Relaxed structures from a DFT study of O on Ge's site at the I3 (T2) stacking fault on (0001) in Ge (P63/mmc)

They can include metastable forms, forms that only their symmetry keeps from distorting, and reference structures, such as a clean host or a free molecule. Many lattices were held, and may come from another functional. Learned potentials proposed many of the starting structures, and made any amorphous part.

A periodic cell with the fault and a point defect at one site (191 Ge and 1 O atoms), relaxed in r2SCAN:
192
Lattice="11.9986 -6.9274 0 0 13.8548 0 0 0 26.3789" pbc="T T T"
Ge 6.001 -3.462 0.02
Ge 10 -3.461 0.017
Ge 0.001 0.003 0.02
Ge 4 0.002 0.023
Ge 7.999 0.003 0.02
Ge 2 3.467 0.018
Ge 5.999 3.467 0.018
Ge 9.998 3.467 0.017
Ge -0.001 6.929 0.025
Ge 4 6.93 0.018
Ge 8.001 6.93 0.024
Ge 1.998 10.392 0.02
Ge 10.001 -3.477 2.492
Ge 3.999 -0.012 2.495
Ge 7.999 -0.014 2.492
Ge 2 3.451 2.491
Ge 5.999 3.452 2.491
Ge 9.997 3.45 2.492
Ge 0.003 6.913 2.502
Ge 3.999 6.91 2.492
Ge 7.996 6.913 2.501
Ge 1.999 10.37 2.494
Ge 6 10.37 2.494
Ge -0.001 13.84 2.492
Ge 7.997 -2.327 3.322
Ge 1.996 1.142 3.322
Ge 6.001 1.142 3.322
Ge 9.998 1.139 3.326
Ge 0.001 4.601 3.332
Ge 3.998 4.601 3.327
Ge 7.996 4.601 3.332
Ge 2.006 8.059 3.341
Ge 5.991 8.058 3.34
Ge 9.998 8.066 3.325
Ge 0 11.527 3.323
Ge 3.999 11.525 3.316
Ge 7.998 -2.344 5.794
Ge 1.996 1.128 5.793
Ge 5.998 1.128 5.793
Ge 9.995 1.125 5.798
Ge 0.007 4.586 5.809
Ge 3.997 4.583 5.801
Ge 7.988 4.587 5.809
Ge 11.996 4.584 5.795
Ge 2.011 8.037 5.823
Ge 5.984 8.037 5.822
Ge 9.999 8.053 5.798
Ge 3.997 11.504 5.783
Ge 10.002 -3.494 6.631
Ge 3.998 -0.041 6.593
Ge 7.994 -0.034 6.627
Ge 11.994 -0.03 6.635
Ge 9.993 3.434 6.63
Ge 8.001 6.898 6.635
Ge 1.999 10.353 6.627
Ge 5.998 10.353 6.625
Ge 0.002 13.821 6.627
Ge 2.01 3.43 6.651
Ge 5.987 3.432 6.65
Ge 3.998 6.862 6.699
Ge 3.998 -0.045 9.048
Ge 10.012 -3.506 9.104
Ge 7.997 -0.055 9.102
Ge 11.995 -0.04 9.109
Ge 2.01 3.394 9.133
Ge 5.99 3.396 9.132
Ge 9.987 3.423 9.103
Ge 8 6.887 9.11
Ge 2.011 10.34 9.099
Ge 5.988 10.342 9.097
Ge 0.001 13.798 9.101
Ge 3.998 6.799 9.212
Ge 7.998 -2.362 9.919
Ge 2.011 1.08 9.94
Ge 5.982 1.082 9.938
Ge 9.985 1.113 9.931
Ge 0.012 4.58 9.936
Ge 7.986 4.58 9.937
Ge 2 8.031 9.941
Ge 5.996 8.034 9.94
Ge 10.011 8.038 9.932
Ge 0.001 11.491 9.921
Ge 3.999 11.512 9.921
Ge 4 4.46 10.118
Ge 10.082 -5.799 12.38
Ge 7.995 -2.323 12.365
Ge 2.333 1.121 12.372
Ge 5.664 1.122 12.371
Ge 9.913 1.129 12.378
Ge 0.006 4.568 12.387
Ge 7.99 4.57 12.388
Ge 1.97 8.054 12.388
Ge 6.024 8.067 12.386
Ge 0 11.525 12.367
Ge 3.995 11.471 12.374
Ge 4.005 4.567 12.682
Ge 8.048 -4.625 13.207
Ge 5.97 -1.178 13.177
Ge 9.994 -1.182 13.206
Ge 0.182 2.245 13.169
Ge 7.813 2.246 13.171
Ge 11.949 2.292 13.209
Ge 10.002 5.743 13.205
Ge 3.998 9.189 13.214
Ge 2.022 12.678 13.174
Ge 1.954 5.772 13.264
Ge 6.047 5.785 13.259
O 4.048 3.066 13.773
Ge 2.015 -1.115 15.644
Ge 5.985 -1.115 15.647
Ge 0.006 2.34 15.638
Ge 7.995 2.341 15.639
Ge 4.007 2.579 15.564
Ge 8.01 -4.566 15.678
Ge 10.001 -1.124 15.679
Ge 11.989 2.361 15.679
Ge 1.966 5.844 15.726
Ge 6.036 5.845 15.723
Ge 9.999 5.803 15.678
Ge 4.001 9.269 15.687
Ge 2.048 1.234 16.393
Ge 5.957 1.233 16.4
Ge 10.005 -5.735 16.49
Ge 4 -2.269 16.502
Ge 7.99 -2.255 16.499
Ge 11.99 -2.29 16.518
Ge 9.995 1.193 16.491
Ge 8.011 4.638 16.517
Ge 1.986 8.149 16.526
Ge 6.017 8.149 16.525
Ge 0.011 11.6 16.499
Ge 4.002 4.776 16.578
Ge 10.006 -5.737 18.945
Ge 2.036 1.208 18.883
Ge 5.965 1.207 18.887
Ge 9.992 1.191 18.946
Ge 3.999 -2.277 18.955
Ge 7.994 -2.268 18.952
Ge 11.992 -2.285 18.966
Ge 8.005 4.643 18.965
Ge 4 4.68 19.01
Ge 1.992 8.125 18.974
Ge 6.007 8.126 18.974
Ge 0.005 11.587 18.951
Ge 0.027 0.052 19.747
Ge 7.975 0.052 19.75
Ge 6.001 -3.422 19.794
Ge 9.99 -3.431 19.787
Ge 4 0.037 19.767
Ge 11.99 0.029 19.782
Ge 2.001 3.494 19.783
Ge 6 3.494 19.783
Ge 10.008 3.497 19.787
Ge 4.001 6.988 19.812
Ge 8.009 6.957 19.782
Ge 1.999 10.432 19.794
Ge 0.012 0.03 22.236
Ge 4 0.026 22.248
Ge 7.99 0.03 22.237
Ge 6 -3.439 22.266
Ge 9.994 -3.443 22.261
Ge 11.996 0.019 22.258
Ge 2 3.481 22.259
Ge 6.001 3.481 22.26
Ge 10.005 3.484 22.261
Ge 8.004 6.947 22.258
Ge 4.001 6.959 22.279
Ge 2.001 10.416 22.267
Ge 10.004 -5.756 23.086
Ge 3.999 -2.285 23.094
Ge 7.997 -2.281 23.088
Ge 11.996 -2.292 23.09
Ge 2.003 1.173 23.093
Ge 5.996 1.173 23.093
Ge 9.994 1.171 23.087
Ge 3.999 4.639 23.089
Ge 8.001 4.636 23.09
Ge 1.992 8.104 23.099
Ge 6.006 8.104 23.099
Ge 0.002 11.574 23.088
Ge 10 -5.77 25.563
Ge 3.999 -2.305 25.569
Ge 7.999 -2.303 25.564
Ge 2 1.157 25.567
Ge 5.998 1.157 25.566
Ge 9.997 1.157 25.564
Ge 0 4.623 25.564
Ge 3.999 4.622 25.563
Ge 7.998 4.623 25.565
Ge 1.996 8.085 25.57
Ge 6.002 8.085 25.57
Ge -0.001 11.552 25.563

A periodic cell with the fault and a point defect at one site (191 Ge and 1 O atoms), relaxed in r2SCAN:
192
Lattice="11.9986 -6.9274 0 0 13.8548 0 0 0 26.3789" pbc="T T T"
Ge 6.004 -3.467 0.026
Ge 10.003 -3.468 0.022
Ge 0.007 -0.003 0.024
Ge 4.007 -0.003 0.021
Ge 8.007 -0.004 0.022
Ge 2.006 3.461 0.026
Ge 6.007 3.46 0.021
Ge 10.005 3.463 0.026
Ge 0.007 6.928 0.022
Ge 4.006 6.924 0.024
Ge 8.005 6.924 0.02
Ge 2.007 10.389 0.02
Ge 11.993 -6.925 2.495
Ge 5.995 -3.458 2.501
Ge 9.987 -3.459 2.495
Ge 3.997 0.001 2.493
Ge 7.994 0.003 2.495
Ge 11.99 0.009 2.495
Ge 1.996 3.467 2.498
Ge 5.998 3.466 2.493
Ge 9.992 3.466 2.501
Ge 3.995 6.932 2.495
Ge 7.994 6.929 2.494
Ge 1.996 10.396 2.494
Ge 9.99 -5.769 3.326
Ge 3.992 -2.305 3.334
Ge 7.988 -2.299 3.342
Ge 11.985 -2.302 3.315
Ge 1.995 1.153 3.324
Ge 5.994 1.157 3.327
Ge 9.984 1.158 3.341
Ge 3.998 4.622 3.324
Ge 7.991 4.621 3.334
Ge 11.991 4.62 3.327
Ge 1.991 8.087 3.325
Ge 5.993 8.086 3.327
Ge 3.987 -2.296 5.811
Ge 7.976 -2.287 5.822
Ge 11.967 -2.292 5.78
Ge 1.988 1.158 5.794
Ge 5.984 1.163 5.799
Ge 9.967 1.162 5.822
Ge 3.99 4.625 5.794
Ge 7.981 4.621 5.81
Ge 11.984 4.627 5.799
Ge 1.979 8.095 5.797
Ge 5.983 8.089 5.799
Ge 9.976 8.091 5.797
Ge 11.981 -6.914 6.622
Ge 9.977 -3.452 6.63
Ge 3.993 0.017 6.647
Ge 11.977 0.013 6.63
Ge 1.97 3.481 6.58
Ge 5.981 3.461 6.647
Ge 9.988 3.476 6.641
Ge 3.979 6.937 6.622
Ge 7.981 6.933 6.635
Ge 1.986 10.405 6.636
Ge 5.984 10.395 6.641
Ge 7.961 0.022 6.692
Ge 1.955 3.489 9.035
Ge 9.967 -3.443 9.103
Ge 3.989 0.032 9.129
Ge 11.964 0.017 9.103
Ge 5.967 3.456 9.129
Ge 9.976 3.483 9.117
Ge 7.968 6.932 9.11
Ge 11.963 6.941 9.095
Ge 3.969 6.951 9.094
Ge 1.981 10.414 9.111
Ge 5.971 10.402 9.118
Ge 7.92 0.046 9.198
Ge 3.979 -2.285 9.944
Ge 7.964 -2.29 9.948
Ge 11.967 -2.292 9.921
Ge 1.964 1.192 9.869
Ge 9.964 1.175 9.948
Ge 3.948 4.629 9.868
Ge 7.967 4.623 9.943
Ge 11.979 4.641 9.94
Ge 1.968 8.1 9.928
Ge 5.968 8.086 9.94
Ge 9.966 8.097 9.928
Ge 5.904 1.208 10.129
Ge 2.016 1.435 12.299
Ge 3.767 4.465 12.298
Ge 4.001 -2.284 12.396
Ge 7.964 -2.312 12.395
Ge 11.928 -2.268 12.374
Ge 9.984 1.189 12.396
Ge 7.978 4.604 12.395
Ge 5.929 7.989 12.392
Ge 1.981 8.098 12.379
Ge 9.976 8.088 12.379
Ge 0.047 11.653 12.391
O 3.365 2.676 12.623
Ge 5.843 1.246 12.668
Ge 11.946 -4.559 13.218
Ge 9.952 -1.127 13.223
Ge 2.081 -0.974 13.199
Ge 5.884 5.612 13.199
Ge 1.922 5.787 13.218
Ge 9.982 5.782 13.215
Ge 3.981 9.245 13.215
Ge 7.948 9.199 13.213
Ge 0.007 9.3 13.213
Ge 5.985 -1.137 13.26
Ge 7.977 2.313 13.261
Ge 4.194 2.193 15.409
Ge 6.042 -1.193 15.726
Ge 10.023 -1.169 15.698
Ge 2.034 -1.15 15.672
Ge 0.061 2.296 15.686
Ge 8.055 2.292 15.728
Ge 2.042 5.726 15.685
Ge 6.011 5.74 15.672
Ge 10.025 5.753 15.69
Ge 0.052 9.218 15.686
Ge 4.03 9.224 15.69
Ge 8.04 9.201 15.686
Ge 2.134 1.173 16.416
Ge 4.05 4.491 16.416
Ge 10.054 -5.794 16.509
Ge 4.021 -2.322 16.519
Ge 8.039 -2.35 16.524
Ge 10.056 1.141 16.524
Ge 0.03 4.602 16.514
Ge 8.022 4.607 16.519
Ge 2.048 8.045 16.509
Ge 6.032 8.055 16.499
Ge 0.04 11.531 16.5
Ge 6.06 1.121 16.554
Ge 2.061 1.158 18.903
Ge 4.026 4.562 18.903
Ge 10.034 -5.79 18.962
Ge 8.03 -2.336 18.973
Ge 6.043 1.128 18.998
Ge 10.038 1.139 18.974
Ge 0.024 4.603 18.966
Ge 8.023 4.609 18.968
Ge 2.031 8.058 18.961
Ge 6.026 8.06 18.954
Ge 0.033 11.532 18.954
Ge 4.019 11.529 18.968
Ge 10.03 -3.484 19.798
Ge 0.053 -0.006 19.756
Ge 4.027 -0.013 19.788
Ge 8.044 -0.025 19.803
Ge 2.03 3.446 19.777
Ge 6.024 3.447 19.788
Ge 10.027 3.455 19.788
Ge 0.034 6.91 19.798
Ge 4.031 6.884 19.756
Ge 8.029 6.916 19.792
Ge 2.025 10.37 19.792
Ge 6.021 10.371 19.788
Ge 0.031 -0.006 22.243
Ge 4.021 6.906 22.244
Ge 10.019 -3.475 22.271
Ge 4.017 -0.008 22.265
Ge 8.026 -0.014 22.275
Ge 2.021 3.452 22.258
Ge 6.017 3.455 22.265
Ge 10.019 3.458 22.263
Ge 0.021 6.917 22.271
Ge 8.02 6.922 22.265
Ge 2.017 10.377 22.265
Ge 6.016 10.379 22.263
Ge 10.024 -5.786 23.092
Ge 8.014 -2.324 23.101
Ge 2.018 1.147 23.097
Ge 6.019 1.143 23.094
Ge 10.02 1.149 23.101
Ge 0.019 4.608 23.098
Ge 4.015 4.607 23.097
Ge 8.016 4.611 23.094
Ge 2.024 8.067 23.092
Ge 6.013 8.069 23.092
Ge 0.018 11.541 23.092
Ge 4.015 11.535 23.094
Ge 10.008 -5.779 25.567
Ge 4.007 -2.314 25.567
Ge 8.004 -2.315 25.571
Ge 6.007 1.15 25.567
Ge 2.007 1.151 25.57
Ge 10.006 1.153 25.571
Ge 0.006 4.614 25.572
Ge 4.005 4.614 25.57
Ge 8.006 4.614 25.567
Ge 2.01 8.077 25.567
Ge 6.004 8.077 25.567
Ge 0.007 11.543 25.567

A periodic cell with the fault and a point defect at one site (191 Ge and 1 O atoms), relaxed in r2SCAN:
192
Lattice="11.9986 -6.9274 0 0 13.8548 0 0 0 26.3789" pbc="T T T"
Ge 6.003 -3.466 0.017
Ge 9.997 -3.462 0.013
Ge 4.005 -0.003 0.01
Ge 8.003 -0.002 0.017
Ge 2.001 3.468 0.009
Ge 6.003 3.465 0.013
Ge 9.998 3.462 0.016
Ge 0.001 6.929 0.016
Ge 4.001 6.929 0.017
Ge 7.998 6.926 0.016
Ge 11.996 6.925 0.01
Ge 2.001 10.387 0.013
Ge 6.002 -3.466 2.489
Ge 9.996 -3.462 2.484
Ge 4.004 -0.003 2.479
Ge 8.002 -0.002 2.489
Ge 2 3.467 2.478
Ge 6.003 3.465 2.485
Ge 9.997 3.462 2.489
Ge 0 6.929 2.489
Ge 4 6.929 2.489
Ge 7.997 6.926 2.488
Ge 11.995 6.924 2.479
Ge 2 10.387 2.485
Ge 9.996 -5.772 3.313
Ge 7.998 -2.31 3.324
Ge 11.996 -2.31 3.313
Ge 1.999 1.153 3.291
Ge 6 1.155 3.314
Ge 9.998 1.153 3.324
Ge 4.001 4.617 3.314
Ge 7.999 4.618 3.323
Ge 1.999 8.079 3.324
Ge 5.998 8.08 3.324
Ge 0 11.541 3.313
Ge 3.998 11.542 3.314
Ge 9.999 -5.773 5.782
Ge 7.998 -2.31 5.798
Ge 11.997 -2.312 5.783
Ge 1.999 1.153 5.752
Ge 5.997 1.154 5.785
Ge 9.998 1.153 5.799
Ge 3.999 4.616 5.784
Ge 7.999 4.617 5.798
Ge 1.998 8.08 5.798
Ge 5.998 8.081 5.799
Ge 0 11.544 5.783
Ge 3.997 11.545 5.784
Ge 5.995 -3.462 6.626
Ge 10.001 -3.466 6.62
Ge 0.007 0.003 6.594
Ge 3.992 0.003 6.599
Ge 7.994 0.002 6.626
Ge 1.999 3.454 6.598
Ge 5.997 3.462 6.621
Ge 10.003 3.465 6.626
Ge 0 6.921 6.625
Ge 3.999 6.922 6.626
Ge 8.003 6.93 6.626
Ge 2 10.393 6.621
Ge 5.989 -3.457 9.104
Ge 10.011 -3.471 9.098
Ge 0.079 0.045 9.061
Ge 3.919 0.046 9.066
Ge 7.986 0.004 9.104
Ge 1.999 3.371 9.065
Ge 5.988 3.457 9.098
Ge 10.009 3.47 9.104
Ge 0.001 6.915 9.103
Ge 3.996 6.914 9.104
Ge 8.009 6.932 9.104
Ge 2 10.405 9.098
Ge 10.043 -5.794 9.892
Ge 3.994 -2.261 9.894
Ge 8.005 -2.315 9.908
Ge 5.953 1.134 9.894
Ge 9.997 1.153 9.919
Ge 0.038 4.589 9.893
Ge 3.959 4.588 9.894
Ge 7.991 4.613 9.908
Ge 1.998 8.09 9.908
Ge 5.997 8.08 9.919
Ge 0.004 11.594 9.893
Ge 1.995 1.152 10.136
Ge 10.123 -5.809 12.35
Ge 8.023 -2.323 12.357
Ge 3.968 -2.185 12.352
Ge 5.876 1.12 12.352
Ge 9.999 1.155 12.372
Ge 0.092 4.529 12.351
Ge 3.908 4.528 12.352
Ge 7.975 4.604 12.357
Ge 2 8.11 12.357
Ge 5.999 8.081 12.372
Ge 0.032 11.673 12.351
O 2.007 1.158 13.139
Ge 8.078 -4.639 13.188
Ge 6.023 -1.169 13.201
Ge 10.056 -1.211 13.189
Ge 2.001 -0.874 13.241
Ge 0.242 2.17 13.24
Ge 3.761 2.171 13.246
Ge 7.921 2.288 13.189
Ge 5.942 5.714 13.189
Ge 1.999 5.8 13.2
Ge 9.975 5.759 13.201
Ge 0.022 9.317 13.188
Ge 3.979 9.314 13.189
Ge 8.014 -4.62 15.664
Ge 6.006 -1.157 15.676
Ge 10.009 -1.164 15.665
Ge 2.001 -1.119 15.71
Ge 0.031 2.292 15.709
Ge 3.973 2.294 15.713
Ge 7.988 2.307 15.665
Ge 2 5.78 15.675
Ge 5.991 5.764 15.665
Ge 9.994 5.77 15.676
Ge 0.006 9.251 15.664
Ge 3.997 9.25 15.665
Ge 10.005 -5.776 16.503
Ge 4.003 -2.302 16.504
Ge 8.008 -2.312 16.498
Ge 5.998 1.151 16.505
Ge 10.002 1.156 16.477
Ge 0.008 4.618 16.503
Ge 3.995 4.62 16.505
Ge 7.993 4.615 16.499
Ge 2.002 8.091 16.498
Ge 6.002 8.083 16.477
Ge 0 11.553 16.504
Ge 2.002 1.156 16.597
Ge 10 1.155 18.936
Ge 6 8.082 18.936
Ge 10.004 -5.774 18.958
Ge 3.998 -2.305 18.959
Ge 8.003 -2.311 18.952
Ge 2 1.154 19.028
Ge 5.996 1.153 18.959
Ge 0.003 4.614 18.958
Ge 3.997 4.615 18.959
Ge 7.997 4.616 18.952
Ge 2 8.085 18.951
Ge 0.002 11.55 18.959
Ge 6.002 -3.466 19.775
Ge 10.001 -3.464 19.785
Ge 4.009 -0.004 19.808
Ge 8.003 0.001 19.775
Ge 2.001 3.473 19.808
Ge 6 3.464 19.785
Ge 10 3.462 19.775
Ge 0 6.929 19.775
Ge 4.003 6.93 19.775
Ge 7.998 6.928 19.775
Ge 11.992 6.923 19.808
Ge 2.001 10.392 19.785
Ge 6.003 -3.465 22.251
Ge 10.001 -3.464 22.259
Ge 4.007 -0.003 22.276
Ge 8.004 0.001 22.251
Ge 2.002 3.47 22.275
Ge 6.001 3.464 22.259
Ge 10 3.462 22.251
Ge 0.001 6.93 22.251
Ge 4.003 6.93 22.251
Ge 7.999 6.928 22.251
Ge 11.995 6.925 22.276
Ge 2.002 10.392 22.259
Ge 7.999 -2.309 23.085
Ge 11.996 -2.304 23.093
Ge 2.001 1.154 23.096
Ge 6.007 1.155 23.094
Ge 10 1.154 23.088
Ge 4.004 4.623 23.093
Ge 8.001 4.619 23.085
Ge 11.997 4.612 23.094
Ge 2.001 8.08 23.085
Ge 6 8.082 23.087
Ge 9.993 8.083 23.093
Ge 4.003 11.539 23.094
Ge 7.997 -2.309 25.558
Ge 11.995 -2.307 25.563
Ge 2 1.153 25.566
Ge 6.004 1.154 25.564
Ge 9.999 1.154 25.56
Ge 4.003 4.621 25.563
Ge 8.001 4.618 25.558
Ge 11.997 4.613 25.564
Ge 2 8.078 25.558
Ge 5.999 8.081 25.56
Ge 9.994 8.082 25.563
Ge 4.001 11.539 25.564

A periodic cell with the fault and a point defect at one site (191 Ge and 1 O atoms), relaxed in r2SCAN:
192
Lattice="11.9986 -6.9274 0 0 13.8548 0 0 0 26.3789" pbc="T T T"
Ge 6.004 -3.46 0.032
Ge 10.007 -3.46 0.032
Ge 0.006 0.003 0.028
Ge 4.006 0.002 0.028
Ge 8.004 0.004 0.028
Ge 2.005 3.467 0.028
Ge 6.004 3.466 0.034
Ge 10.006 3.466 0.024
Ge 0.006 6.928 0.032
Ge 4.006 6.929 0.028
Ge 8.006 6.931 0.024
Ge 2.008 10.395 0.033
Ge 5.995 -3.462 2.508
Ge 10.002 -3.463 2.509
Ge 3.998 0 2.501
Ge 7.993 0 2.504
Ge 1.999 3.462 2.501
Ge 5.993 3.459 2.512
Ge 9.997 3.461 2.498
Ge 0 6.921 2.508
Ge 3.997 6.921 2.504
Ge 7.996 6.926 2.498
Ge 11.997 6.926 2.502
Ge 2.002 10.393 2.509
Ge 7.997 -2.311 3.334
Ge 9.994 1.15 3.331
Ge 1.998 1.153 3.334
Ge 7.995 4.615 3.329
Ge 11.994 4.615 3.334
Ge 1.998 8.08 3.334
Ge 5.994 8.079 3.331
Ge 9.995 8.079 3.334
Ge 3.996 -2.301 3.353
Ge 5.989 1.148 3.352
Ge 0.006 4.61 3.353
Ge 3.989 4.611 3.352
Ge 3.989 -2.294 5.836
Ge 7.99 -2.311 5.806
Ge 1.985 1.145 5.808
Ge 5.972 1.146 5.834
Ge 9.985 1.143 5.802
Ge 0.009 4.6 5.836
Ge 3.979 4.598 5.835
Ge 7.989 4.612 5.799
Ge 11.988 4.609 5.807
Ge 1.994 8.074 5.805
Ge 5.984 8.075 5.802
Ge 9.987 8.077 5.807
Ge 9.99 -3.467 6.636
Ge 7.984 -0.004 6.645
Ge 11.991 -0.006 6.634
Ge 5.995 3.46 6.643
Ge 9.987 3.453 6.629
Ge 3.99 6.915 6.645
Ge 7.984 6.921 6.629
Ge 11.991 6.922 6.637
Ge 1.992 10.384 6.635
Ge 5.991 10.386 6.635
Ge 3.958 0.017 6.711
Ge 1.994 3.418 6.712
Ge 9.991 -3.473 9.107
Ge 7.974 -0.007 9.119
Ge 11.991 0.002 9.105
Ge 9.969 3.44 9.1
Ge 5.98 3.452 9.114
Ge 3.982 6.909 9.119
Ge 7.965 6.913 9.1
Ge 11.949 6.898 9.112
Ge 1.988 10.388 9.107
Ge 5.997 10.382 9.105
Ge 3.951 0.017 9.23
Ge 1.99 3.412 9.23
Ge 7.995 -2.317 9.933
Ge 11.987 -2.305 9.929
Ge 9.985 1.138 9.939
Ge 7.98 4.606 9.935
Ge 11.965 4.591 9.916
Ge 1.991 8.082 9.933
Ge 5.979 8.077 9.939
Ge 9.959 8.066 9.917
Ge 3.998 11.533 9.929
Ge 5.991 1.159 9.985
Ge 3.999 4.608 9.984
Ge 1.872 1.078 10.156
O 1.36 0.781 12.069
Ge 8.017 -2.291 12.38
Ge 3.98 -2.19 12.366
Ge 10.042 1.136 12.39
Ge 5.966 1.225 12.434
Ge 0.094 4.542 12.367
Ge 4.043 4.556 12.433
Ge 7.99 4.613 12.386
Ge 11.986 4.638 12.357
Ge 2.025 8.089 12.38
Ge 6.006 8.128 12.39
Ge 10.014 8.061 12.358
Ge 1.919 -0.929 13.057
Ge 0.16 2.125 13.058
Ge 8.035 -4.592 13.211
Ge 10.062 -1.207 13.211
Ge 6.026 -1.102 13.199
Ge 3.837 2.216 13.181
Ge 8.022 2.299 13.221
Ge 2.059 5.771 13.199
Ge 6.002 5.797 13.22
Ge 9.985 5.765 13.196
Ge 0.04 9.253 13.211
Ge 3.988 9.317 13.211
Ge 2.017 -1.048 15.592
Ge 0.102 2.27 15.593
Ge 4.073 2.351 15.636
Ge 8.043 -4.599 15.682
Ge 6.03 -1.136 15.674
Ge 10.035 -1.15 15.68
Ge 8.029 2.317 15.69
Ge 2.032 5.79 15.674
Ge 6.022 5.794 15.69
Ge 10.007 5.777 15.669
Ge 0.039 9.264 15.682
Ge 4.023 9.265 15.68
Ge 10.061 -5.761 16.465
Ge 4.002 -2.264 16.458
Ge 8.029 -2.291 16.509
Ge 2.092 1.208 16.54
Ge 6.028 1.168 16.517
Ge 10.038 1.17 16.505
Ge 0.041 4.597 16.457
Ge 4.025 4.636 16.517
Ge 8.017 4.628 16.516
Ge 2.031 8.098 16.509
Ge 6.032 8.107 16.505
Ge 0.042 11.593 16.465
Ge 10.038 -5.759 18.934
Ge 4.004 -2.28 18.93
Ge 0.028 4.606 18.93
Ge 0.032 11.571 18.934
Ge 8.022 -2.295 18.961
Ge 2.027 1.169 18.984
Ge 6.024 1.165 18.967
Ge 10.027 1.163 18.958
Ge 4.021 4.633 18.967
Ge 8.021 4.63 18.965
Ge 2.024 8.094 18.961
Ge 6.021 8.101 18.958
Ge 10.024 -3.456 19.779
Ge 6.009 -3.44 19.771
Ge 0.025 0.014 19.792
Ge 4.025 0.013 19.799
Ge 8.025 0.013 19.793
Ge 2.024 3.478 19.799
Ge 6.021 3.475 19.794
Ge 10.032 3.479 19.774
Ge 0.026 6.922 19.771
Ge 4.025 6.943 19.794
Ge 8.03 6.947 19.774
Ge 2.02 10.408 19.779
Ge 10.016 -3.457 22.259
Ge 6.009 -3.449 22.254
Ge 0.015 0.008 22.267
Ge 4.017 0.007 22.272
Ge 8.018 0.008 22.268
Ge 2.015 3.474 22.272
Ge 6.015 3.472 22.268
Ge 10.02 3.473 22.256
Ge 0.018 6.928 22.254
Ge 4.017 6.939 22.268
Ge 8.018 6.94 22.256
Ge 2.015 10.402 22.259
Ge 10.014 -5.764 23.099
Ge 4.011 -2.303 23.101
Ge 8.012 -2.304 23.096
Ge 2.014 1.162 23.1
Ge 6.016 1.162 23.102
Ge 10.019 1.162 23.093
Ge 0.012 4.624 23.101
Ge 4.015 4.628 23.102
Ge 8.016 4.627 23.093
Ge 2.011 8.09 23.096
Ge 6.016 8.095 23.093
Ge 0.015 11.553 23.099
Ge 10.006 -5.768 25.574
Ge 4.006 -2.307 25.575
Ge 8.005 -2.308 25.574
Ge 2.006 1.157 25.574
Ge 6.005 1.158 25.575
Ge 10.007 1.157 25.571
Ge 0.005 4.622 25.574
Ge 4.006 4.621 25.575
Ge 8.005 4.621 25.571
Ge 2.004 8.085 25.574
Ge 6.006 8.087 25.571
Ge 0.008 11.548 25.574
